Computed values

At the PBEsol + a Boltzmann size-effect model level, CsCl-type ruthenium monosilicide (no grain boundaries, completely diffuse surface scattering, orientation average) (remark: not checked against measurements; its bulk resistivity comes from a calculation that missed its lab check) shows a square-wire resistivity at 295 K and 5 nm linewidth of 36.3 micro-ohm cm, a square-wire resistivity at 295 K and 10 nm linewidth of 20.6 micro-ohm cm, a square-wire resistivity at 295 K and 20 nm linewidth of 12.5 micro-ohm cm and a square-wire resistivity at 295 K and 50 nm linewidth of 7.44 micro-ohm cm.
According to HSE06 on r2SCAN geometries, a Zn atom (bonded to 4 O; 3.52 Å from the defect) at an O vacancy (charge +2; the missing O was bonded to 2 In, 1 Ga and 1 Zn; nearest metals Zn at 1.9 Å, Ga at 2.0 Å, In at 2.4 Å, In at 2.6 Å and Ga at 3.3 Å) in amorphous InGaZnO_x (In/Ga/Zn molar ratio 2/1/2) (remark: such values missed their lab check; a learned potential made the glass) has a C_Q(⁶⁷Zn) of 34.3 MHz.
According to ωB97M-V//PBE0-D3(BJ), the gas-phase reaction Zr(OiPr)4 → ZrH(OiPr)3 + Me2CO (remark: not checked against measurements) has an enthalpy change of the reaction at 298 K of 212.3 kJ mol⁻¹, a Gibbs free energy change of the reaction at 298 K and 1 bar of 165 kJ mol⁻¹, a Gibbs free energy change of the reaction at 500 K and 1 bar of 130 kJ mol⁻¹ and a Gibbs free energy change of the reaction at 700 K and 1 bar of 95 kJ mol⁻¹.
According to HSE06-D3(BJ)//r2SCAN+rVV10, the reaction [C2H3O2]* + Hf(NMe2)4 → NMe2* + [C2H3O2]Hf(NMe2)3* (Hf(NMe2)4 = tetrakis(dimethylamido)hafnium) at a full inhibitor layer of acetic acid (bound by AcOH + OH* → C2H3O2* + H2O; 5.6 per nm²) on native copper oxide modeled as Cu2O(100) with 5.6 bridging OH nm⁻² (simulation cell cross-section 1.43 nm²) (remark: not checked against measurements; an unconfirmed saddle) has an ETS − E(separated reactants) of 1.10 eV and a reaction barrier from the adsorbed state of 1.43 eV.
According to RPBE, an ordered alloy with In on 1 of 6 Ga sites in GaN [P63mc] (wurtzite structure, neutral Ga5InN6 cell of symmetry P31m) has an average lattice constant a (per host unit cell) of 3.306 Å and an average lattice parameter c referred to the host unit cell of 5.368 Å.
According to ωB97M-V//r2SCAN+rVV10, ClF3 adsorbed on Si(100)-(2×1) with one OH and one H per dimer, all OH on the same side of the row (molecular adsorbate, areal density 0.85 nm⁻²) (remark: not checked against measurements; at best metastable, as a reacted form is lower in r2SCAN+rVV10) has an adsorption energy (negative if bound) of -0.45 eV.
At the PBEsol ΔSCF on r2SCAN+rVV10 geometries level, a Mo atom (in Cl2MoO; bonded to O and 2 Cl, and to 2 Co of the surface) of the adsorbed product of the step MoO2Cl2 → MoOCl2* + O* on bare Co(0001) (coverage 1.19 per nm²) (remark: its lab check passed, but had no case like this; its calibration, in a metal, may not carry over; the product may have lower forms; about the mean of a spin-split line; less sure for a transition metal in a compound) shows a Mo 3d5/2 core-electron binding energy (CEBE) from EF on a scale anchored to one measured line of 228.88 eV.
At the r2SCAN level, F on O's site in alpha-Al2O3 [R-3c] (charge +1) shows a mean Bader charge per atom for 2 Al atoms lying 1.9 Å from the defect center of 2.51 e, a mean Bader charge per atom for 2 Al atoms lying 2.2 Å from the defect center of 2.51 e, a mean Bader charge per atom for 6 O atoms lying 2.6 Å from the defect center of -1.67 e, a mean Bader charge per atom for 2 O atoms lying 2.7 Å from the defect center of -1.67 e and a mean Bader charge per atom for 3 O atoms lying 2.8 Å from the defect center of -1.67 e.
According to PBEsol, the Σ9 (221)[1-10] symmetric tilt grain boundary in fluorite NiSi2 (remark: not checked against measurements) has a grain boundary formation energy of 0.774 J m-2.
At the optB88-vdW//rev-vdW-DF2 level, the dissociation step *B2 → 2 *B on the (110) facet of IrAl terminated by both Al and Ir (remark: the same calculation in rev-vdW-DF2 missed its lab check) shows a barrier height from the adsorbed reactant to the transition state of 1.15 eV.
At the ωB97M-V//ωB97X-D3(BJ) level, the F⁻ + CF3CHCF3⁺ (rearranged) ion-pair channel of gas-phase CF3CHFCF3 under electron impact (parent molecule: 1,1,1,2,3,3,3-heptafluoropropane) (remark: not checked against measurements) shows a thermochemical onset at 0 K of 10.59 eV.
According to r2SCAN+rVV10, the initially clean, siloxane-terminated α-quartz SiO2(0001) surface after adsorption of 3.5 HCl molecules per nm² (1.44 nm^2 surface supercell) (remark: a rebuilt layer, which a real surface needn't reach) has a mean net atomic charge (Bader) of added H with 1 O neighbors of 0.62 e and a mean length of the H-O bonds formed by added H with O coordination number 1 of 0.963 Å.
At the HSE06 ΔSCF on r2SCAN geometries level, an O atom (neighbours Ga at 1.83 Å (which has 4 O), Ga at 1.94 Å (5 O), Zn at 2.25 Å (5 O), In at 2.38 Å (6 O); 2.39 Å from the defect) at an O vacancy (charge +2; the missing O was bonded to 2 Ga and 1 Zn; nearest metals Zn at 1.6 Å, Ga at 2.4 Å, Ga at 2.7 Å, Zn at 3.5 Å and Ga at 3.5 Å) in amorphous InGaZnO_x (In/Ga/Zn molar ratio 2/3/1) (remark: not checked against measurements; a learned potential made the glass; without the cell's charged background, about 0.2 eV higher per unit of positive charge) shows an O 1s XPS binding energy shift vs. the mean over O atoms in the defect-free film of 0.12 eV.
At the LAK on r2SCAN geometries level, a Ga atom (neighbours O at 1.79, 1.84, 1.87 and 1.87 Å; nearest metal Ga at 2.75 Å; 2.57 Å from the defect) at interstitial H (charge 0; as unbonded H; nearest metals Ga at 2.6 Å, Ga at 2.9 Å, Ga at 2.9 Å, Ga at 2.9 Å and Ga at 3.0 Å) in amorphous Ga2O3 (remark: a learned potential made the glass; the structure isn't a minimum in HSE06; the isotropic part lacks core polarization; this form is never the stable one in HSE06) shows an isotropic average Tr(A)/3 of the ⁶⁹Ga hyperfine tensor of -41.6 MHz, a principal ⁶⁹Ga hyperfine coupling constant of smallest magnitude of -39.9 MHz, a principal ⁶⁹Ga HFCC (middle in magnitude) of -41.9 MHz and a gallium-69 principal hyperfine parameter A of largest magnitude of -43.1 MHz.
At the r2SCAN ΔSCF on r2SCAN+rVV10 geometries level, a surface In atom (bonded to 5 O, and to Cl of the adsorbate; 0.9 Å below the adsorbate-free surface's top heavy atom; one of 2 alike) beside reacted MoO2Cl2 (split into ClMoO2 (on In and O) and Cl (on In)) on bare bixbyite In2O3(111) (coverage 0.56 per nm²) (remark: its lab check passed, but had no case like this; other products may be lower) shows an In 3d5/2 core-level shift with respect to the substrate line of 0.01 eV, an In 3d5/2 CLS in the initial-state approximation, relative to the substrate peak of -0.09 eV and a relaxation contribution to the In 3d5/2 chemical shift with respect to the substrate peak of 0.10 eV.
At the HSE06 on r2SCAN geometries level, an O atom (bonded to 3 In and 1 Ga; 3.41 Å from the defect) at an O vacancy (charge +2; the missing O was bonded to 3 In and 1 Zn; nearest metals In at 2.2 Å, In at 2.2 Å, In at 2.4 Å, Zn at 2.9 Å and In at 3.6 Å) in amorphous InGaZnO_x (In/Ga/Zn molar ratio 2/1/1) (remark: such values missed their lab check; a learned potential made the glass; includes a lasting rearrangement of the glass) shows a ¹⁷O quadrupole coupling constant (C_Q) of -2.85 MHz.
At the r2SCAN+rVV10 level, a free-standing (001) film of 6 cation layers cut from polar orthorhombic (Pca21) HfO2 (polar axis c, 1×2 cell, with 2 × (OH⁻ added on the positive face and H⁺ added on the negative face), doped with 1 Si for Hf per 52 Å² cell, dopants in the outermost cation layer at the polarization's negative face) (remark: not checked against measurements; includes a lasting rearrangement of the host) shows an effective coordination number averaged over Si sites of 4.0, an average nearest-neighbor bond length of Si of 1.635 Å, an average q_Bader(Si) of 3.22 e and a mean change of the bond vectors well away from the dopants of 0.01 Å.
According to LAK on r2SCAN geometries, diamond-structure Si (Fd-3m) in which Bi replaces 0.463% of the atoms (N_Bi = 2.3×10²⁰ cm⁻³) (periodic dopants in charge state q = 0, undoped lattice parameters from r2SCAN, w/o SOC) (remark: not checked against measurements) has a Fermi level referenced to the CBM in the charged, jellium-compensated undoped cell with as many conduction electrons of 0.115 eV.
According to RPBE//rev-vdW-DF2, ScZn2 [P63/mmc] (remark: not checked against measurements) has a Gibbs energy of formation, harmonic approximation, 200 °C of -0.312 eV atom⁻¹, a Gibbs energy of formation, harmonic approximation, 300 °C of -0.308 eV atom⁻¹ and a Gibbs energy of formation, harmonic approximation, 400 °C of -0.305 eV atom⁻¹.
According to r2SCAN, an interstitial H defect in the near-interface region of model 3 of the SiO2/Si(001) stack (z = 5.6 Å into a-SiO2 (z = 0 at interface 1), nearest bonded atoms 1 O at q = +1 and 1 Si at q = -1) (remark: one site in one model; a lower state of another sort isn't counted; its depth differs with its charge; the same calculation in HSE06 missed its lab check) has an effective U for charge state 0 of -1.20 eV.
According to HSE06+rVV10 on r2SCAN+rVV10 geometries, single rhenium atom on free-standing graphene with a triple vacancy (remark: the same calculation in r2SCAN+rVV10 missed its lab check; a second code binds it more weakly) has an adsorption energy at the most stable site, relative to the isolated atom (positive = bound) of 9.32 eV and an ETS − E_free atom for penetration through the sheet of -9.19 eV.
At the r2SCAN level, a Ga atom (bonded to 4 O; 2.94 Å from the defect) at interstitial H (charge +1; as a hydroxyl; nearest metals Zn at 2.3 Å, Zn at 2.4 Å, In at 2.6 Å, Zn at 2.7 Å and Ga at 2.9 Å) in amorphous InGaZnO4 of low density (4.75 g/cm³) (remark: not checked against measurements; a learned potential made the glass; without the cell's charged background, about 0.2 eV higher per unit of positive charge; with the core hole its sign may differ) shows an initial-state Ga 1s binding energy relative to the average for gallium in the defect-free film of 0.29 eV and an initial-state Ga 1s core-level binding energy shift relative to the same atom in the defect-free structure of 0.15 eV.
According to PBEsol, a 2-atom Ti cluster on bare β-Mo2N(001) (most stable configuration found, no reaction with the surface) (remark: the same calculation in r2SCAN+rVV10 missed its lab check; rests on an intact structure that is metastable against reacting with the surface) has an energy gain per atom on clustering of isolated adatoms (positive if clustering is favorable) of 0.20 eV, an adatom detachment energy (one atom, final state an isolated adatom) of 0.41 eV, an energy per atom relative to the bulk metal of 0.48 eV and an average binding energy per atom of the supported cluster, free-atom reference (positive = bound) of 5.34 eV.
According to ωB97M-V//ωB97X-D3(BJ), the gas-phase dissociation SiCl2(NCMe) → SiCl2 + MeCN (NCMe: acetonitrile) (remark: not checked against measurements) has a 0 K bond dissociation energy of 0.41 eV.
According to B2GP-PLYP-D3(BJ)//ωB97X-D3(BJ), gaseous BiO⁻ (triplet, anion of: bismuth monoxide) (remark: the singlet is spin-contaminated, so the true gap is probably about twice this) has an Eel(S = 0) − Eel(S = 1) of 0.21 eV.
According to rev-vdW-DF2//r2SCAN+rVV10, the etch step (*Ge)GeF3 + HCl(g) → *GeH + GeClF3(g) (HCl breaking the last Ge-Ge back bond; once the site has reacted with 2 HF) on (2×1) Ge(100) with one hydrogen atom chemisorbed on each atom of the surface dimers (supercell cross-section 1.28 nm²) (remark: not checked against measurements; a better way to the gas may need less; may include the relief of strain in an etched pit; other bonds change too) has an E_des of the gaseous product of 0.37 eV.
According to PBEsol + Boltzmann transport with electron-phonon scattering, bcc elemental potassium has an intrinsic (phonon-limited) resistivity ρ at 295 K of 5.97 micro-ohm cm and an electron mean free path λ at 295 K, from the ρλ product and the phonon-limited resistivity of 36.5 nm.
At the ωB97M-V/C-PCM//B3LYP-D4 level, the aqueous cleavage of the Si-Si bond of SiH(OH)-SiH2 in the ring SiH(OH)(SiH2)3 (a cluster model of amorphous silicon) by water (3 further explicit waters, in pure water, direct path with no adduct) (remark: this method missed its lab check; the change with temperature is unreliable) shows a log10 of the pseudo-first-order Eyring rate constant per bond in s⁻¹ at 80 °C in pure water of 1.6 and a log10 of the pseudo-first-order Eyring rate constant per bond in s⁻¹ at 160 °C in pure water of 2.2.
According to r2SCAN+rVV10, Sr and Sn co-doped wurtzite GaN (12.5% and 12.5% of cation sites, respectively) (fully relaxed Ga36Sr6Sn6N48 supercell, one special quasi-random structure) (remark: not checked against measurements; the gap is narrow, which makes responses unsure) has a stiffened longitudinal acoustic velocity along c of 6.88 km s⁻¹.
At the transition-state theory on rev-vdW-DF2//r2SCAN+rVV10 level, the reaction C6H13S* → C6H13* + S* at a full inhibitor layer of hexanethiol (bound by HexSH → C6H13S* + ½ H2; 6.1 per nm²) on W(110) (clean surface) (simulation cell cross-section 1.48 nm²) (remark: r2SCAN+rVV10 missed its lab check on layers' densities and losses; the products may lie far above their lowest places; the reference surface relaxed to a lower form) shows a log10 kr (reverse reaction, kr in s⁻¹) at 250 °C of 8.1.
At the r2SCAN level, an In atom (bonded to 6 O; 3.32 Å from the defect) at interstitial H (charge -1; as H on metal; nearest metals In at 1.8 Å, In at 2.1 Å, Zn at 2.6 Å, Ga at 3.1 Å and In at 3.2 Å) in amorphous InGaZnO_x (In/Ga/Zn molar ratio 3/1/2) (remark: not checked against measurements; a learned potential made the glass; usually not the lowest form at this charge; without the cell's charged background, about 0.2 eV higher per unit of positive charge; with the core hole its sign may differ) shows an initial-state In 1s binding energy relative to the average for indium in the defect-free film of 0.25 eV and an initial-state In 1s core-level binding energy shift relative to the same atom in the defect-free structure of 0.24 eV.
According to ωB97M-V//ωB97X-D3(BJ), gaseous CH3CO (name: acetyl radical) has a C 2p AO contribution to the ionized MO (vertical ionization) of 46 %, an O 2p AO contribution to the ionized MO (vertical ionization) of 30 %, a C 2s AO contribution to the ionized MO (vertical ionization) of 14 %, a H 1s AO contribution to the ionized MO (vertical ionization) of 5 %, a proportion of the orbital losing an electron on vertical ionization that is not described by the free atoms' occupied shells of 5 % and a r_rms of the orbital vacated on vertical ionisation of 1.4 Å.